Computed values

Task: estimate the r2SCAN+rVV10 result for the etch step (*Si)2SiBr2 + Br(g) → (*Si)SiBr3 + *Si• (Br• breaking the Si-Si back bond; once the site has reacted with 1 Br2) on (2×1)-reconstructed Si(100) carrying one Br on every dimer atom (1.18 nm² supercell) (remark: this method missed its lab check on barriers; a barrierless path may exist; a lower path may exist; includes the strain of a crowded layer; its electronic state is in doubt; one ligand starts as a bridge to another atom; other bonds change too; semilocal DFT tends to lower or remove radicals' barriers; the saddle covers only part of the step).
Answer: reaction barrier with respect to the adsorbed reactant 0.59 eV

Task: estimate the RPBE//r2SCAN+rVV10 result for the etch step *RuO2Cl + *Cl → RuO2Cl2(g) (the Ru is an adatom, and takes Cl from the terrace) on Ru(0001) with 1.0 Cl/nm² on the terrace (1.01 nm² supercell) (remark: not checked against measurements; no saddle was found; the initial surface has a lower form).
Answer: Ea 3.95 eV